Relaxed structures from a DFT study of Cl on Se's site next to a vacancy of Zn in ZnSe (F-43m)

They can include metastable forms and reference structures, such as a clean host or a free molecule. Learned potentials proposed many of the starting structures, and made any amorphous part.

A periodic cell (ClSe127Zn127, charge -1), relaxed in HSE06:
255
Lattice="-11.4021 11.4021 11.4021 11.4021 -11.4021 11.4021 11.4021 11.4021 -11.4021" pbc="T T T"
Zn 8.553 11.4 -8.55
Se 9.976 7.126 -7.128
Se 15.675 7.121 -7.123
Se 12.828 9.973 -7.125
Zn 8.546 8.548 -5.704
Zn 14.251 8.542 -5.696
Zn 5.708 11.398 -5.693
Se 7.123 7.126 -4.279
Se 12.826 7.116 -4.269
Se 9.975 9.973 -4.276
Se 7.129 12.828 -4.273
Se 4.279 15.681 -4.271
Zn 8.546 5.683 -2.856
Zn 5.697 8.548 -2.855
Zn 14.236 5.675 -2.836
Zn 11.399 8.542 -2.849
Zn 2.852 11.399 -2.848
Zn 8.554 11.4 -2.847
Zn 5.707 14.257 -2.842
Zn 2.855 17.109 -2.842
Se 12.801 4.244 -1.423
Se 1.426 4.276 -1.428
Se 7.124 4.274 -1.424
Se 18.522 4.269 -1.426
Se 4.273 7.126 -1.426
Se 9.977 7.115 -1.425
Se 15.671 7.119 -1.426
Se 7.125 9.973 -1.426
Se 12.825 9.975 -1.426
Se 4.276 12.826 -1.424
Se 1.424 15.678 -1.424
Se 10.068 1.336 -1.333
Zn 8.591 2.759 -0.102
Zn 0.002 -0.001 0
Zn 17.09 0.003 0.004
Zn 2.858 2.846 -0.006
Zn 14.308 2.906 -0.047
Zn 0.002 5.701 -0.002
Zn 5.704 5.69 -0.006
Zn 11.406 5.688 0.004
Zn 2.85 8.549 0.001
Zn 8.553 8.542 -0.003
Zn -0.001 11.401 0.003
Zn 5.702 11.399 0.003
Zn 2.85 14.252 0.005
Zn -0.003 17.104 0.003
Se 10.068 -1.335 1.337
Se 1.427 1.424 1.425
Se 7.14 1.419 1.42
Se 18.531 1.423 1.424
Se 9.978 4.244 1.399
Se -1.425 4.276 1.425
Se 4.277 4.272 1.425
Se 15.687 4.285 1.438
Se 1.424 7.125 1.427
Se 7.132 7.116 1.425
Se 12.826 7.129 1.424
Se -1.426 9.976 1.428
Se 4.277 9.973 1.427
Se 9.975 9.975 1.423
Se 1.424 12.826 1.428
Se 7.125 12.828 1.425
Se -1.429 15.679 1.427
Se 4.276 15.678 1.424
Se 1.426 18.527 1.425
Cl 12.973 1.573 1.572
Zn 8.59 -0.103 2.759
Zn 2.858 -0.007 2.847
Zn 5.718 2.828 2.829
Zn 2.853 5.695 2.85
Zn 8.565 5.676 2.835
Zn 14.309 -0.049 2.907
Zn 0.004 2.85 2.851
Zn 11.352 2.908 2.908
Zn 17.121 2.851 2.852
Zn -2.843 5.707 2.856
Zn 14.254 5.719 2.852
Zn 5.705 8.542 2.85
Zn 0.003 8.553 2.86
Zn 11.4 8.553 2.852
Zn -2.849 11.405 2.86
Zn 2.847 11.395 2.859
Zn 8.549 11.402 2.85
Zn -0.007 14.249 2.859
Zn 5.696 14.251 2.854
Zn 2.849 17.098 2.854
Zn 0 19.951 2.85
Se 12.801 -1.424 4.245
Se 9.978 1.398 4.245
Se 7.124 -1.425 4.275
Se 18.522 -1.427 4.27
Se -1.425 1.424 4.277
Se 4.277 1.425 4.273
Se 15.687 1.437 4.286
Se -4.272 4.279 4.28
Se 1.423 4.276 4.277
Se 7.131 4.267 4.268
Se 12.84 4.285 4.286
Se -1.426 7.129 4.281
Se 4.278 7.121 4.274
Se 9.975 7.119 4.27
Se -4.273 9.976 4.281
Se 1.424 9.975 4.282
Se 7.126 9.976 4.274
Se -1.427 12.826 4.282
Se 4.272 12.827 4.277
Se 9.973 12.828 4.277
Se 1.425 15.674 4.277
Se 7.121 15.675 4.279
Zn 8.546 -2.857 5.684
Zn 14.236 -2.837 5.676
Zn 0.002 -0.003 5.702
Zn 5.704 -0.006 5.691
Zn 11.406 0.003 5.689
Zn 2.853 2.849 5.696
Zn 8.565 2.834 5.676
Zn -2.843 2.855 5.708
Zn 14.254 2.851 5.719
Zn -5.692 5.71 5.711
Zn 0.007 5.712 5.713
Zn 5.706 5.693 5.694
Zn 11.398 5.708 5.709
Zn 2.849 8.544 5.712
Zn 8.548 8.546 5.698
Zn -2.832 8.57 5.728
Zn -5.69 11.409 5.713
Zn -0.006 11.396 5.732
Zn 5.691 11.396 5.704
Zn 2.829 14.231 5.719
Zn -2.858 14.251 5.712
Zn 8.542 14.251 5.706
Zn -0.006 17.093 5.705
Zn 5.693 17.095 5.707
Se 9.976 -7.129 7.127
Se 7.123 -4.279 7.127
Se 12.826 -4.27 7.117
Se 4.273 -1.427 7.127
Se 9.977 -1.426 7.116
Se 15.671 -1.427 7.12
Se 1.424 1.426 7.126
Se 7.132 1.424 7.117
Se 12.826 1.423 7.13
Se -1.426 4.28 7.13
Se 4.278 4.273 7.122
Se 9.976 4.269 7.12
Se -4.272 7.13 7.131
Se 1.419 7.133 7.134
Se 7.126 7.123 7.124
Se 12.828 7.129 7.129
Se -7.121 9.976 7.13
Se -1.423 9.979 7.149
Se 4.274 9.977 7.124
Se 9.973 9.975 7.126
Se -4.269 12.821 7.133
Se 1.419 12.821 7.141
Se 7.116 12.826 7.133
Se -1.425 15.676 7.125
Se 4.267 15.669 7.132
Zn 8.546 -5.705 8.549
Zn 14.251 -5.697 8.543
Zn 5.697 -2.856 8.549
Zn 11.399 -2.85 8.543
Zn 8.553 -0.004 8.543
Zn 5.705 2.849 8.543
Zn 2.849 5.711 8.545
Zn 8.548 5.697 8.547
Zn 5.683 8.546 8.546
Zn -5.691 14.251 8.545
Zn 2.85 0 8.55
Zn 0.003 2.859 8.554
Zn 11.4 2.851 8.554
Zn -2.832 5.727 8.571
Zn -5.675 8.57 8.571
Zn 0.069 8.622 8.623
Zn 11.4 8.554 8.555
Zn 2.759 11.299 8.592
Zn -8.543 11.405 8.554
Zn 8.542 11.398 8.554
Zn -2.78 11.471 8.623
Zn -0.103 14.161 8.592
Zn 5.675 14.236 8.566
Se 9.975 -4.277 9.974
Se 7.125 -1.427 9.974
Se 12.825 -1.427 9.976
Se -1.426 1.427 9.977
Se 4.277 1.426 9.974
Se 9.975 1.422 9.976
Se -4.273 4.28 9.977
Se 1.424 4.281 9.976
Se 7.126 4.273 9.976
Se -7.122 7.129 9.977
Se -1.423 7.148 9.98
Se 4.274 7.123 9.978
Se 9.973 7.125 9.976
Se -9.975 9.976 9.977
Se -4.254 9.979 9.98
Se 7.115 9.976 9.977
Se -7.121 12.826 9.976
Se 4.244 12.801 9.979
Se 9.975 12.825 9.976
Se 1.336 10.068 10.069
Zn 2.759 8.591 11.3
Zn 8.553 -8.551 11.4
Zn 5.708 -5.694 11.399
Zn 2.852 -2.849 11.4
Zn 8.554 -2.848 11.401
Zn -0.001 0.002 11.402
Zn 5.702 0.002 11.4
Zn 8.55 2.849 11.403
Zn -2.849 2.859 11.406
Zn 2.847 2.858 11.396
Zn -5.69 5.712 11.41
Zn -0.006 5.73 11.397
Zn 5.691 5.703 11.396
Zn -8.543 8.553 11.406
Zn 8.542 8.553 11.399
Zn -5.671 11.396 11.397
Zn -2.78 8.622 11.472
Se 7.129 -4.274 12.829
Se 4.276 -1.425 12.827
Se 1.424 1.427 12.827
Se 7.125 1.424 12.829
Se -1.427 4.281 12.827
Se 4.272 4.276 12.828
Se -4.27 7.132 12.822
Se 1.42 7.14 12.822
Se 7.116 7.132 12.827
Se -7.121 9.975 12.827
Se 4.244 9.978 12.801
Se 9.975 9.975 12.825
Zn -0.007 2.858 14.25
Zn 2.829 5.718 14.232
Zn -0.103 8.59 14.162
Zn 5.675 8.565 14.236
Zn 5.707 -2.843 14.258
Zn 2.85 0.004 14.253
Zn 5.696 2.853 14.252
Zn -2.858 5.711 14.252
Zn 8.543 5.705 14.252
Zn -5.691 8.544 14.252
Se 4.279 -4.272 15.682
Se 1.424 -1.425 15.679
Se 4.276 1.423 15.679
Se 1.425 4.276 15.675
Se 7.121 4.278 15.676
Se -1.425 7.123 15.677
Se 4.267 7.131 15.67
Zn 2.855 -2.843 17.11
Zn -0.003 0.002 17.104
Zn 2.849 2.853 17.099
Zn -0.006 5.703 17.094
Zn 5.693 5.706 17.096
Se 1.426 1.424 18.528
Se 4.273 4.278 18.524
Zn 0 2.849 19.952

A periodic cell (ClSe127Zn127, charge -1), relaxed in DD-r2SCAN (15.6% exact exchange):
255
Lattice="-11.328 11.328 11.328 11.328 -11.328 11.328 11.328 11.328 -11.328" pbc="T T T"
Zn 11.329 8.495 -8.496
Zn 8.498 11.326 -8.494
Se 9.911 7.081 -7.081
Se 15.574 7.077 -7.078
Zn 16.985 5.657 -5.658
Zn 8.491 8.494 -5.667
Zn 14.16 8.488 -5.659
Zn 5.669 11.326 -5.658
Se 9.914 4.246 -4.249
Se 15.568 4.24 -4.242
Se 7.077 7.08 -4.25
Se 12.743 7.071 -4.241
Se 9.91 9.909 -4.248
Se 7.081 12.745 -4.246
Se 4.251 15.579 -4.244
Zn 16.966 2.816 -2.817
Zn 8.491 5.647 -2.836
Zn 14.144 5.639 -2.817
Zn 5.66 8.494 -2.836
Zn 11.325 8.488 -2.83
Zn 2.833 11.326 -2.83
Zn 8.498 11.327 -2.829
Zn 5.67 14.165 -2.824
Zn 2.837 16.998 -2.824
Se 4.254 1.415 -1.416
Se 1.417 4.25 -1.418
Se 7.079 4.247 -1.413
Se 12.717 4.216 -1.413
Se 18.401 4.242 -1.416
Se 4.246 7.081 -1.416
Se 9.912 7.07 -1.415
Se 15.569 7.074 -1.416
Se 7.079 9.909 -1.417
Se 12.742 9.912 -1.417
Se 4.248 12.744 -1.415
Se 1.415 15.577 -1.415
Se 10.008 1.328 -1.319
Zn 8.536 2.742 -0.099
Zn 0.003 0 0
Zn 16.979 0.004 0.004
Zn 2.84 2.829 -0.005
Zn 14.208 2.881 -0.045
Zn 0.002 5.665 -0.001
Zn 5.667 5.654 -0.005
Zn 11.331 5.652 0.004
Zn 2.831 8.495 0.002
Zn 8.497 8.488 -0.002
Zn 0 11.328 0.004
Zn 5.665 11.326 0.003
Zn 2.832 14.161 0.005
Zn -0.002 16.993 0.003
Se 10.008 -1.319 1.329
Se 4.254 -1.416 1.416
Se 1.418 1.416 1.416
Se 7.094 1.412 1.412
Se 18.41 1.415 1.415
Se -1.416 4.249 1.416
Se 4.249 4.245 1.417
Se 9.914 4.217 1.39
Se 15.581 4.254 1.428
Se 1.415 7.08 1.418
Se 7.086 7.071 1.416
Se 12.742 7.083 1.415
Se -1.416 9.912 1.419
Se 4.249 9.909 1.418
Se 9.91 9.912 1.414
Se 1.415 12.744 1.419
Se 7.079 12.746 1.416
Se -1.419 15.578 1.418
Se 4.25 15.578 1.414
Se 1.417 18.408 1.416
Cl 12.874 1.547 1.547
Zn 8.536 -0.099 2.742
Zn 16.966 -2.817 2.816
Zn 2.84 -0.005 2.83
Zn 0.004 2.833 2.833
Zn 5.68 2.812 2.812
Zn 17.008 2.833 2.833
Zn 8.51 5.639 2.817
Zn -2.825 5.67 2.838
Zn 2.835 5.66 2.833
Zn 14.16 5.681 2.833
Zn 0.002 8.498 2.842
Zn 5.668 8.488 2.832
Zn 11.326 8.498 2.834
Zn -2.83 11.331 2.842
Zn 2.829 11.323 2.841
Zn 8.494 11.329 2.832
Zn -0.006 14.157 2.841
Zn 5.659 14.16 2.835
Zn 2.832 16.988 2.835
Zn 14.209 -0.046 2.881
Zn 11.282 2.881 2.882
Se 9.914 -4.249 4.247
Se 15.568 -4.242 4.241
Se 7.078 -1.413 4.247
Se 12.717 -1.414 4.217
Se 18.401 -1.416 4.242
Se -1.416 1.416 4.249
Se 4.249 1.417 4.246
Se 9.914 1.39 4.217
Se 7.085 4.24 4.241
Se 4.25 7.077 4.247
Se 9.911 7.074 4.242
Se 7.08 9.912 4.247
Se 4.245 12.745 4.249
Se 1.416 15.573 4.25
Se 1.417 -1.419 4.25
Se 15.581 1.428 4.254
Se -4.245 4.251 4.252
Se 1.413 4.251 4.251
Se 12.755 4.254 4.254
Se -1.417 7.084 4.254
Se -4.245 9.911 4.254
Se 1.415 9.912 4.254
Se -1.417 12.743 4.254
Se 7.076 15.575 4.25
Zn 8.491 -2.837 5.647
Zn 14.144 -2.817 5.639
Zn 8.51 2.816 5.639
Zn 16.985 -5.658 5.657
Zn 0.002 -0.002 5.666
Zn 5.667 -0.005 5.655
Zn 11.331 0.004 5.652
Zn -2.825 2.837 5.671
Zn 2.835 2.832 5.66
Zn 14.16 2.833 5.681
Zn -5.655 5.673 5.674
Zn 0.007 5.677 5.678
Zn 5.669 5.657 5.657
Zn 11.325 5.669 5.67
Zn -2.813 8.516 5.691
Zn 2.83 8.49 5.677
Zn 8.493 8.491 5.661
Zn -5.651 11.335 5.678
Zn -0.005 11.323 5.695
Zn 5.654 11.323 5.668
Zn 2.811 14.14 5.681
Zn -2.839 14.159 5.677
Zn 8.487 14.16 5.669
Zn -0.006 16.982 5.668
Se 9.911 -7.081 7.081
Se 15.574 -7.078 7.077
Se 7.077 -4.25 7.081
Se 12.743 -4.241 7.071
Se 4.246 -1.416 7.081
Se 9.912 -1.416 7.071
Se 15.57 -1.416 7.074
Se 1.415 1.418 7.08
Se 7.086 1.416 7.071
Se 12.742 1.415 7.083
Se 4.25 4.247 7.077
Se 9.911 4.242 7.074
Se -1.417 4.254 7.084
Se -4.245 7.084 7.084
Se 1.409 7.09 7.09
Se 7.08 7.078 7.078
Se 12.745 7.082 7.082
Se -7.075 9.912 7.084
Se -1.413 9.915 7.103
Se 4.246 9.915 7.079
Se 9.909 9.911 7.079
Se -4.238 12.737 7.09
Se 1.411 12.74 7.094
Se 7.07 12.744 7.087
Zn 11.329 -8.496 8.495
Zn 8.491 -5.667 8.494
Zn 14.16 -5.659 8.488
Zn 5.66 -2.837 8.494
Zn 11.325 -2.83 8.488
Zn 2.831 0.001 8.495
Zn 8.497 -0.003 8.488
Zn 0.002 2.842 8.498
Zn 5.668 2.832 8.488
Zn 11.326 2.833 8.498
Zn -2.813 5.691 8.516
Zn 2.83 5.676 8.49
Zn 8.493 5.661 8.492
Zn -5.637 8.516 8.516
Zn 5.646 8.491 8.492
Zn 11.327 8.499 8.499
Zn 2.741 11.228 8.537
Zn -8.487 11.331 8.498
Zn 8.488 11.325 8.498
Zn -0.1 14.069 8.537
Zn -5.652 14.159 8.49
Zn 0.068 8.572 8.572
Zn -2.757 11.397 8.572
Se 9.91 -4.249 9.909
Se 7.079 -1.417 9.909
Se 12.742 -1.417 9.912
Se -1.417 1.418 9.912
Se 4.249 1.418 9.909
Se 9.91 1.414 9.912
Se 7.08 4.247 9.912
Se -4.245 4.254 9.912
Se 1.415 4.254 9.912
Se -7.075 7.084 9.912
Se -1.413 7.103 9.915
Se 4.246 7.079 9.915
Se 9.909 7.079 9.911
Se -9.91 9.912 9.912
Se -4.226 9.915 9.915
Se 7.07 9.912 9.913
Se 4.216 12.718 9.915
Se 9.911 12.742 9.911
Se 1.328 10.009 10.009
Zn 2.741 8.537 11.229
Zn 8.498 -8.495 11.327
Zn 5.669 -5.659 11.326
Zn 2.833 -2.83 11.327
Zn 8.498 -2.829 11.328
Zn 0 0.003 11.328
Zn 5.665 0.003 11.327
Zn -2.83 2.842 11.331
Zn 2.829 2.841 11.323
Zn 8.494 2.832 11.33
Zn -5.651 5.677 11.336
Zn -0.005 5.694 11.324
Zn 5.654 5.668 11.323
Zn -8.487 8.498 11.331
Zn 8.488 8.498 11.326
Zn -5.634 11.323 11.324
Zn -2.757 8.572 11.397
Se 7.081 -4.246 12.746
Se 4.248 -1.415 12.744
Se 1.415 1.419 12.744
Se 7.079 1.415 12.746
Se 4.245 4.249 12.745
Se -1.417 4.254 12.744
Se -4.238 7.09 12.738
Se 1.411 7.094 12.74
Se 7.07 7.087 12.744
Se 4.216 9.914 12.718
Se 9.911 9.911 12.742
Zn 2.811 5.681 14.14
Zn -0.1 8.536 14.07
Zn 5.67 -2.824 14.165
Zn 2.832 0.005 14.161
Zn -0.006 2.841 14.157
Zn 5.659 2.835 14.16
Zn -2.839 5.676 14.159
Zn 8.487 5.668 14.16
Zn -5.652 8.49 14.159
Se 4.251 -4.244 15.58
Se 1.415 -1.415 15.577
Se -1.419 1.418 15.578
Se 4.25 1.414 15.579
Se 1.416 4.249 15.574
Se 7.076 4.25 15.575
Zn 2.837 -2.824 16.999
Zn -0.002 0.003 16.993
Zn 2.832 2.835 16.988
Zn -0.006 5.668 16.983
Se 1.417 1.415 18.408

A periodic cell (ClSe127Zn127, charge -1), relaxed in r2SCAN:
255
Lattice="-11.3332 11.3332 11.3332 11.3332 -11.3332 11.3332 11.3332 11.3332 -11.3332" pbc="T T T"
Zn 11.334 8.499 -8.499
Zn 8.502 11.332 -8.498
Se 9.916 7.084 -7.084
Se 15.581 7.08 -7.081
Zn 16.992 5.659 -5.66
Zn 8.495 8.498 -5.67
Zn 14.166 8.491 -5.661
Zn 5.672 11.331 -5.661
Se 7.08 7.084 -4.252
Se 9.915 9.914 -4.25
Se 15.574 4.242 -4.244
Se 12.749 7.073 -4.242
Se 7.085 12.751 -4.248
Se 4.253 15.587 -4.245
Zn 16.973 2.817 -2.817
Zn 8.495 5.65 -2.838
Zn 14.15 5.64 -2.817
Zn 5.663 8.498 -2.838
Zn 11.33 8.492 -2.831
Zn 2.834 11.332 -2.831
Zn 8.502 11.332 -2.83
Zn 5.673 14.172 -2.825
Zn 2.838 17.006 -2.825
Se 4.256 1.416 -1.417
Se 7.082 4.248 -1.414
Se 12.722 4.217 -1.414
Se 18.409 4.244 -1.417
Se 1.418 4.252 -1.419
Se 4.248 7.084 -1.417
Se 9.916 7.073 -1.416
Se 15.577 7.077 -1.416
Se 7.082 9.914 -1.417
Se 12.747 9.916 -1.417
Se 4.25 12.75 -1.415
Se 1.416 15.584 -1.415
Se 10.016 1.324 -1.316
Zn 8.539 2.742 -0.101
Zn 0.003 0 0.001
Zn 16.987 0.004 0.004
Zn 2.841 2.83 -0.005
Zn 14.217 2.884 -0.045
Zn 0.002 5.668 -0.002
Zn 5.67 5.657 -0.005
Zn 11.337 5.654 0.004
Zn 2.833 8.499 0.001
Zn 8.501 8.492 -0.002
Zn 0 11.333 0.004
Zn 5.667 11.331 0.003
Zn 2.834 14.167 0.006
Zn -0.002 17.001 0.003
Se 10.016 -1.316 1.325
Se 4.256 -1.417 1.416
Se 1.419 1.416 1.417
Se 7.098 1.412 1.413
Se 18.419 1.415 1.416
Se 4.251 4.247 1.418
Se 9.918 4.217 1.389
Se -1.416 4.251 1.417
Se 15.589 4.256 1.43
Se 1.416 7.083 1.419
Se 7.09 7.073 1.417
Se 12.748 7.086 1.416
Se -1.417 9.917 1.419
Se 4.251 9.913 1.419
Se 9.915 9.916 1.415
Se 1.416 12.75 1.42
Se 7.082 12.751 1.417
Se -1.42 15.585 1.419
Se 4.252 15.586 1.415
Se 1.418 18.416 1.417
Cl 12.877 1.545 1.545
Zn 8.539 -0.102 2.743
Zn 16.973 -2.817 2.818
Zn 2.841 -0.006 2.831
Zn 0.005 2.834 2.834
Zn 5.683 2.813 2.813
Zn 17.017 2.835 2.835
Zn 8.515 5.64 2.818
Zn -2.825 5.673 2.839
Zn 2.836 5.662 2.833
Zn 14.167 5.684 2.835
Zn 0.003 8.502 2.843
Zn 5.671 8.491 2.834
Zn 11.331 8.502 2.835
Zn -2.832 11.336 2.843
Zn 2.83 11.327 2.842
Zn 8.498 11.334 2.834
Zn -0.006 14.164 2.842
Zn 5.662 14.166 2.837
Zn 2.832 16.996 2.837
Zn 14.217 -0.045 2.884
Zn 11.287 2.884 2.884
Se 15.574 -4.244 4.242
Se 7.082 -1.414 4.248
Se 12.722 -1.415 4.217
Se 18.409 -1.417 4.244
Se 4.251 1.417 4.247
Se 9.918 1.389 4.218
Se 7.088 4.242 4.242
Se 4.252 7.08 4.249
Se 9.916 7.077 4.244
Se 7.083 9.916 4.249
Se 1.418 -1.42 4.252
Se -1.416 1.417 4.251
Se 15.589 1.43 4.257
Se -4.246 4.254 4.254
Se 1.414 4.253 4.253
Se 12.762 4.256 4.257
Se -1.417 7.088 4.256
Se -4.246 9.916 4.256
Se 1.415 9.916 4.257
Se -1.418 12.749 4.257
Se 4.246 12.75 4.252
Se 1.417 15.58 4.252
Se 7.079 15.582 4.253
Zn 8.495 -2.838 5.65
Zn 14.15 -2.817 5.641
Zn 8.515 2.817 5.641
Zn 16.992 -5.661 5.66
Zn 0.002 -0.002 5.668
Zn 5.67 -0.005 5.657
Zn 11.337 0.004 5.655
Zn -2.825 2.839 5.674
Zn 2.836 2.833 5.663
Zn 14.167 2.835 5.685
Zn -5.657 5.676 5.677
Zn 0.007 5.68 5.68
Zn 5.672 5.659 5.66
Zn 11.331 5.672 5.673
Zn -2.814 8.52 5.694
Zn 2.832 8.494 5.678
Zn 8.497 8.495 5.663
Zn -5.654 11.341 5.68
Zn -0.005 11.328 5.698
Zn 5.656 11.328 5.671
Zn 2.812 14.146 5.684
Zn -2.84 14.166 5.678
Zn 8.491 14.166 5.672
Zn -0.006 16.99 5.671
Se 9.916 -7.084 7.084
Se 15.581 -7.081 7.08
Se 7.08 -4.252 7.084
Se 12.749 -4.243 7.073
Se 4.248 -1.417 7.084
Se 9.916 -1.416 7.073
Se 15.577 -1.417 7.077
Se 1.416 1.418 7.083
Se 7.09 1.416 7.074
Se 12.748 1.415 7.087
Se 4.252 4.249 7.08
Se 9.916 4.244 7.077
Se -1.417 4.256 7.088
Se -4.246 7.088 7.088
Se 1.41 7.094 7.094
Se 7.083 7.081 7.081
Se 12.751 7.085 7.085
Se -7.078 9.916 7.088
Se -1.414 9.92 7.108
Se 4.247 9.919 7.083
Se 9.913 9.915 7.083
Se -4.24 12.744 7.094
Se 1.412 12.745 7.099
Se 7.073 12.75 7.091
Se -1.415 15.581 7.083
Zn 11.334 -8.5 8.499
Zn 8.495 -5.67 8.498
Zn 14.166 -5.662 8.492
Zn 5.663 -2.838 8.498
Zn 11.33 -2.832 8.492
Zn 2.833 0.001 8.499
Zn 8.501 -0.003 8.492
Zn 0.003 2.843 8.502
Zn 5.671 2.833 8.492
Zn 11.331 2.835 8.502
Zn -2.814 5.694 8.52
Zn 2.832 5.678 8.494
Zn 8.497 5.663 8.496
Zn -5.64 8.52 8.52
Zn 5.649 8.495 8.495
Zn 11.332 8.503 8.503
Zn 2.742 11.232 8.54
Zn -8.491 11.336 8.502
Zn 8.491 11.331 8.502
Zn -0.102 14.075 8.54
Zn -5.656 14.166 8.494
Zn 0.07 8.575 8.575
Zn -2.759 11.404 8.575
Se 9.915 -4.251 9.914
Se 7.082 -1.418 9.914
Se 12.747 -1.418 9.917
Se -1.417 1.419 9.917
Se 4.251 1.419 9.914
Se 9.915 1.415 9.917
Se 7.083 4.249 9.917
Se -4.246 4.256 9.917
Se 1.415 4.256 9.916
Se -7.078 7.088 9.917
Se -1.414 7.108 9.92
Se 4.247 7.083 9.919
Se 9.913 7.082 9.916
Se -9.915 9.917 9.917
Se -4.226 9.92 9.92
Se 7.073 9.917 9.917
Se 4.217 12.722 9.919
Se 9.916 12.748 9.916
Se 1.324 10.017 10.017
Zn 2.742 8.54 11.232
Zn 8.502 -8.498 11.332
Zn 5.672 -5.661 11.332
Zn 2.834 -2.831 11.332
Zn 8.502 -2.83 11.333
Zn 0 0.003 11.334
Zn 5.667 0.003 11.332
Zn -2.832 2.843 11.337
Zn 2.83 2.842 11.328
Zn 8.498 2.833 11.335
Zn -5.654 5.68 11.341
Zn -0.005 5.697 11.329
Zn 5.656 5.67 11.328
Zn -8.491 8.502 11.337
Zn 8.491 8.502 11.331
Zn -5.636 11.328 11.329
Zn -2.759 8.575 11.404
Se 1.416 1.419 12.75
Se -1.418 4.256 12.749
Se -4.24 7.094 12.744
Se 1.412 7.098 12.746
Se 7.073 7.091 12.75
Se 4.217 9.918 12.722
Se 9.916 9.915 12.748
Se 7.085 -4.248 12.752
Se 4.25 -1.415 12.75
Se 7.082 1.416 12.752
Se 4.246 4.251 12.751
Zn 2.812 5.684 14.146
Zn -0.102 8.54 14.076
Zn 5.673 -2.825 14.172
Zn 2.834 0.005 14.168
Zn -0.006 2.842 14.164
Zn 5.662 2.837 14.167
Zn -2.84 5.678 14.166
Zn 8.491 5.672 14.167
Zn -5.656 8.494 14.166
Se 4.253 -4.246 15.587
Se 1.416 -1.415 15.584
Se -1.42 1.419 15.585
Se 4.252 1.415 15.586
Se 1.417 4.251 15.58
Se 7.079 4.252 15.582
Se -1.415 7.083 15.581
Zn 2.838 -2.825 17.007
Zn -0.002 0.003 17.001
Zn 2.833 2.837 16.996
Zn -0.006 5.67 16.99
Se 1.418 1.416 18.416
